Computed values

| compound | space group | system | theory | result | measured |
|---|---|---|---|---|---|
| Nb3Ta2N5 | No. 12 | - | DFT (r2SCAN) | lattice parameter a 10.43 angstrom; unit-cell edge length b 3.063 angstrom; unit cell dimension c 7.670 angstrom; crystal density 10.96 g/cm3; average nearest-neighbor distance 2.157 angstrom; cell angle beta (conventional cell) 118.5 degrees | - |
| NbRuB | P-62m | - | DFT-PBE | lattice parameter a 6.304 angstrom; unit cell dimension c 3.229 angstrom; crystal density 9.181 g/cm3; average nearest-neighbor distance 2.364 angstrom; distance from ruthenium to the closest atom in its first coordination shell 2.234 angstrom; longest Ru bond length in the first coordination shell 2.781 angstrom | - |
| FeMgLiF6 | No. 163 | - | PBE+U | lattice parameter a 5.029 angstrom; unit cell dimension c 9.020 angstrom | - |
| PtPdSi2 | Pmn21 | -1% biaxial strain in the (001) plane | DFT-PBE | lattice parameter a 3.544 angstrom; unit-cell edge length b 5.563 angstrom; unit cell dimension c 6.114 angstrom; crystal density 9.854 g/cm3; average nearest-neighbor distance 2.439 angstrom; distance from silicon to the closest atom in its first coordination shell 2.429 angstrom | - |
| NiAs-type CuSn | - | - | DFT-PBEsol | lattice parameter a 4.125 angstrom; unit cell dimension c 4.972 angstrom; crystal density 8.262 g/cm3; average nearest-neighbor distance 2.586 angstrom; distance from tin to the closest atom in its first coordination shell 2.686 angstrom; longest Sn bond length in the first coordination shell 2.686 angstrom | a = 4.198, c = 5.096 Å (NiAs type, 298 K) |
| GaAlMn6C2 | No. 225 | magnetic ordering: ferromagnetic | DFT-PBE | lattice parameter a 7.623 angstrom; crystal density 6.753 g/cm3; average nearest-neighbor distance 2.064 angstrom | - |
| Sr2Sn2VO6 | Cmce | - | PBE+U | lattice parameter a 5.270 angstrom; unit-cell edge length b 23.94 angstrom; unit cell dimension c 5.642 angstrom | - |
| Zn5V4 | No. 139 | - | DFT-PBEsol | lattice parameter a 8.706 angstrom; unit cell dimension c 3.160 angstrom; crystal density 7.359 g/cm3; average nearest-neighbor distance 2.528 angstrom | a = 8.91, c = 3.22 Å |
| HfSiO4 | No. 216 | - | DFT-PBE | lattice parameter a 8.244 angstrom; crystal density 3.207 g/cm3; average nearest-neighbor distance 1.684 angstrom | HfSiO4 (phase not stated): density = 6.97 g/cm³ |
| ScLaMgO4 | No. 107 | - | DFT (r2SCAN) | lattice parameter a 3.809 angstrom; unit cell dimension c 11.83 angstrom; crystal density 5.266 g/cm3; average nearest-neighbor distance 1.982 angstrom | - |
| Co3Pt4Fe | No. 115 | -0.75% (001) biaxial strain | DFT-PBEsol | lattice parameter a 3.713 angstrom; unit cell dimension c 7.508 angstrom; crystal density 16.25 g/cm3; average nearest-neighbor distance 2.569 angstrom; distance from cobalt to the closest atom in its first coordination shell 2.542 angstrom; longest Co bond length in the first coordination shell 2.714 angstrom | - |
| TiFeBiPbO6 | No. 44 | -1.5% (100) biaxial strain | DFT (r2SCAN) | lattice parameter a 5.429 angstrom; unit-cell edge length b 5.314 angstrom; unit cell dimension c 9.034 angstrom; crystal density 7.848 g/cm3; average nearest-neighbor distance 1.979 angstrom; distance from lead to the closest atom in its first coordination shell 2.515 angstrom | - |
| Pt2GeSi | No. 51 | +1.5% (001) biaxial strain | DFT-PBE | lattice parameter a 5.047 angstrom; unit-cell edge length b 5.053 angstrom; unit cell dimension c 5.000 angstrom; crystal density 12.78 g/cm3; average nearest-neighbor distance 2.481 angstrom; distance from germanium to the closest atom in its first coordination shell 2.478 angstrom | - |
| In2Ni3Cu3Sb2 | No. 25 | - | DFT-PBEsol | lattice parameter a 4.180 angstrom; unit-cell edge length b 5.216 angstrom; unit cell dimension c 7.309 angstrom; crystal density 8.751 g/cm3; average nearest-neighbor distance 2.492 angstrom; distance from indium to the closest atom in its first coordination shell 2.615 angstrom | - |
| Sn5ZrCr4O15 | Cmm2 | - | PBE+U | lattice parameter a 5.497 angstrom; unit-cell edge length b 27.18 angstrom; unit cell dimension c 4.447 angstrom | - |
| Hf2TiTaSi4 | Pmmm | at 12 GPa | DFT-PBE | lattice parameter a 3.671 angstrom; unit-cell edge length b 4.420 angstrom; unit cell dimension c 7.482 angstrom; crystal density 9.549 g/cm3; average nearest-neighbor distance 2.594 angstrom | - |